Formula  Space group  System  Method  Theoretical bandgap energy [eV]
BiScO3(1 0 0) surface  Pnma  8.8 Å thick layer  HSE06  3.2